Calculated properties

The (11-20) surface plane of Cu<sub>2</sub>SnP<sub>2</sub> (#164) (5.7 Å slab) was studied in r2SCAN meta-GGA, where its surface energy σ equals 0.8 J/m².
A Pd<sub>Pt</sub> center (site 3 of 3) in Co<sub>3</sub>Pt<sub>5</sub> (#123) (20% Pd doping) was studied in HSE12s, where its DOS within ~0.4 eV of E<sub>F</sub> equals 0.309 states/eV per atom, its spin polarisation of the electronic states near the Fermi level equals -14.29 %, its total spin moment per cell equals 8.483 μ_B and its highest spin moment of any atom equals 2.640 μ_B.
A Sb<sub>Si</sub> center in Pt<sub>3</sub>Si (#12) (substituted fraction x = 1/8) was studied in DFT (PBEsol), where its energy of substitution equals 2.0 eV.
Within r2SCAN meta-GGA, a N<sub>O</sub> center in CrGaB<sub>2</sub>O<sub>6</sub> (#148) (substituted fraction x = 1/24) is found to have a cell parameter a of 4.593 angstrom, a unit-cell edge length c of 14.23 angstrom, a mean shortest interatomic distance from the doping site of 1.463 angstrom and a relative change in volume per atom of 0.146 %.
Within optB88-vdW, a two-dimensional (2D) nanosheet of Y<sub>2</sub>CBr<sub>2</sub> (#166) (2L) is found to have an electron affinity of 5.2 eV.
Within HSE06 hybrid DFT, a Si<sub>C</sub>[0] center (next to 3 Mo and 3 Ti) in Ti<sub>2</sub>MoC<sub>2</sub>Si (#186) (supercell of 48 atoms) is found to have a DOS within ~0.4 eV of E<sub>F</sub> of 0.240 states/eV per atom.
A Ge<sub>In</sub> center (site 4 of 5) in In<sub>7</sub>GaP<sub>6</sub>Sb<sub>2</sub> (#8) (substituted fraction x = 1/14) was studied in DFT (PBEsol) (remark: doubtful), where its energy of substitution equals 0.9 eV.
Within DFT (PBEsol), Sn substituting for Bi in Mg4Ag5Bi (P4/mmm) (1 in 4) (remark: doubtful) is found to have a DOS within ~0.4 eV of E<sub>F</sub> of 0.271 states/eV per atom.
Within HSE06 hybrid DFT, a film with its surfaces parallel to the (100) planes of YPd<sub>2</sub>Si<sub>2</sub> (thickness t ≈ 8 Å) is found to have a vacuum work function of 4.3 eV.
Within r²SCAN+D3(BJ), Y3Sc5C2N2S4 (Cm) is found to have a DOS within ~0.4 eV of E<sub>F</sub> of 0.245 states/eV per atom and a mixing enthalpy with respect to P2/m Y<sub>4</sub>CNS<sub>2</sub> and P2/m Sc<sub>4</sub>CNS<sub>2</sub> of 38.08 meV atom⁻¹.
Within EV93, a Co<sub>Cu</sub> center in Ag<sub>2</sub>CuAlSe<sub>4</sub> (#82) (substituted fraction x = 1/4) is found to have a DOS within ~0.4 eV of E<sub>F</sub> of 0.594 states/eV per atom, a spin polarisation of the electronic states near the Fermi level of 6.15 % and a highest spin moment of any atom of 1.827 μ_B.
Al5As4Sb (Imm2) was studied in MACE-MPA-0 (machine-learned potential), where its formation energy from the elements equals -0.4 eV/atom.
Within PBEsol+DMFT, RuCo<sub>4</sub>Ag<sub>3</sub> (#1) is found to have a max. long-lived d moment (PM state) of 1.237 μ_B, a largest instantaneous d-shell magnetic moment of 1.730 μ_B and a quasi-particle mass in units of the bare band mass of 2.687.
The (110) surface of MgZrNi2Bi2 (I-42d) (8.7 Å film) was studied in r2SCAN meta-GGA, where its average nearest-neighbor distance ⟨d<sub>NN</sub>⟩ equals 2.584 angstrom, its film thickness t from the outermost nuclear positions equals 7.053 angstrom and its closest atom–atom distance equals 2.431 angstrom.
The (100) surface of MgHfZn (P4/nmm) (8.0 Å film) was studied in BEEF-vdW, where its vacuum work function equals 3.8 eV.
Within MACE-MPA-0 (machine-learned potential), the (100) surface plane of Na<sub>2</sub>TlPO<sub>4</sub> (#121) (11.2 Å slab) is found to have a surface energy σ of 0.5 J/m².
Ti<sub>4</sub>MoC<sub>4</sub> (#87) was studied in PBEsol+DMFT, where its max. long-lived d moment (PM state) equals 0.154 μ_B, its largest instantaneous d-shell magnetic moment equals 1.746 μ_B and its quasi-particle mass in units of the bare band mass equals 1.106.
Within r2SCAN meta-GGA, the (11-20) surface plane of ScZr<sub>2</sub>Rh<sub>4</sub>Zn (#166) (6.7 Å slab) is found to have a vacuum work function of 4.2 eV.
Within r2SCAN meta-GGA, a film with its surfaces parallel to the (110) planes of MgAuIn (approximately 9 Å thick, with Hg on the outermost Au sites) is found to have a vacuum work function of 4.2 eV.
NaAlSe<sub>2</sub> (#122) was studied in EV93, where its electron effective mass m* equals 0.27 m0.
Within rVV10, a V<sub>Cl</sub>[0] center (site 2 of 3) in Ru<sub>2</sub>Cl<sub>5</sub>I (#38) (supercell size: 32 atoms, reference: pure elements) is found to have a formation energy of 2.7 eV.
Within MGGAC, ScRh<sub>2</sub>Si<sub>2</sub> (#139) is found to have a DOS within ~0.2 eV of E<sub>F</sub> of 0.403 states/eV per atom.
Mg<sub>3</sub>ZnAl<sub>3</sub>Ge<sub>2</sub> (#189) was studied in r2SCAN meta-GGA, where its cell parameter a equals 6.726 angstrom, its unit-cell edge length c equals 4.101 angstrom, its mass per unit volume equals 3.767 g cm⁻³, its average nearest-neighbor distance ⟨d<sub>NN</sub>⟩ equals 2.650 angstrom and its closest atom–atom distance equals 2.593 angstrom.
Within r2SCAN meta-GGA, a v<sub>V</sub>[0] center (next to 1 Co and 13 V) in V<sub>8</sub>Co (#139) (supercell of 27 atoms) is found to have a maximum host-atom displacement Δr<sub>max</sub> of 0.114 angstrom.
Within DFT (PBEsol), Ba<sub>2</sub>IrPdIn<sub>4</sub> (#38) is found to have a minimum optical phonon frequency ω<sub>min</sub> at the Γ point (imaginary modes negative) of 65.27 cm-1.
A Pt<sub>S</sub>[0] center in PtSTe (#12) (supercell of 36 atoms) was studied in r²SCAN+D3(BJ)-ATM, where its DOS within ~0.4 eV of E<sub>F</sub> equals 0.211 states/eV per atom.
Y<sub>5</sub>PdIn<sub>4</sub> (#123) was studied in r2SCAN meta-GGA, where its cell parameter a equals 3.545 angstrom, its unit-cell edge length c equals 20.29 angstrom, its mass per unit volume equals 6.578 g cm⁻³, its average nearest-neighbor distance ⟨d<sub>NN</sub>⟩ equals 3.196 angstrom and its closest atom–atom distance equals 3.028 angstrom.
A Pb<sub>Al</sub> center in Ga<sub>2</sub>AlPAs<sub>2</sub> (#5) (substituted fraction x = 1/6) was studied in r2SCAN meta-GGA, where its energy of substitution equals 2.5 eV.
Within DFT-LDA, Sc<sub>3</sub>Pd<sub>2</sub>Ga<sub>4</sub> (#174) (remark: doubtful: it includes the strain energy of another functional's geometry) is found to have a formation energy from the elements of -0.8 eV/atom.
Sc<sub>2</sub>BiS (#166) was studied in r2SCAN meta-GGA, where its calculated E<sub>gap</sub> equals 0.0 eV.
A sheet of NiSe (R-3m) (1 layer) was studied in r²SCAN+D3(BJ), where its average nearest-neighbor distance ⟨d<sub>NN</sub>⟩ equals 2.304 angstrom, its geometric thickness (center to center of the outermost atoms) equals 3.193 angstrom and its cell parameter a equals 3.697 angstrom.
The (100) surface plane of Au<sub>5</sub>Ag<sub>4</sub> (#139) (17.3 Å slab) was studied in DFT (PBEsol), where its vacuum work function equals 4.8 eV.